DFT results

Task: estimate the r2SCAN+rVV10 result for C₁₄H₂₆CuO₂₀S₂ in P1̄, no. 2.
Answer: field gradient Vzz (Cu) -18.2 ×10²¹ V/m², field gradient's asymmetry (Cu) 0.07, quadrupole coupling size (Cu) 97.1 MHz, highest NQR line (Cu) 48.6 MHz, field gradient Vzz (S) -2.59 ×10²¹ V/m² and field gradient's asymmetry (S) 0.10